| Crystal | Case | Functional | Remark | Stable charge state q at EF = EV (amorphous InGa3Zn2O8) [e] | Equilibrium defect charge in the n-type limit, EF = EC of amorphous InGa3Zn2O8 [e] |
|---|---|---|---|---|---|
| O_i point defect near the interface of a-HfO2 on a-InGa3Zn2O8 | on the a-HfO2 side, 0.7 Å from interface 1, bonds: 2 O at charge +2, 2 Hf and 2 Zn at charge -2 | HISS | one site in one model; shallow levels aren't counted; includes a wider rearrangement of the stack | 2 | -2 |